compound & symmetry & system & method & remark & result \\
\hline
NiIn$_{3}$ & P4$_{2}$/mnm, #136 & (100) face, thickness t = 16.9 Å & GAM & - & work function Φ 4.06 eV \\
Pt5Al & P4/mmm & - & DFT (PBEsol) & - & density of states within about 0.2 eV of the Fermi energy 1.129 states/eV per atom; Hill-averaged shear modulus G$_{H}$ 71.24 GPa; E$_{VRH}$ 195.7 GPa; elastic constant C$_{11}$ 395.3 GPa; elastic constant C$_{12}$ 153.8 GPa; elastic constant C$_{13}$ 224.0 GPa \\
Sr$_{6}$Te$_{4}$SSe & C2/m, #12 & - & MACE-MPA-0 (machine-learned potential) & - & polycrystalline shear wave velocity 2.219 km/s; Debye temperature Θ$_{D}$ from the average sound velocity 223.6 K \\
Mg$_{2}$Cd$_{4}$ZnSe$_{7}$ & R3m, #160 & neutral vacancy on the Mg sublattice (VMg) (site 2 of 2), pure-element reservoirs, 42-atom supercell & DFT (PBEsol) & doubtful & formation energy 4.89 eV \\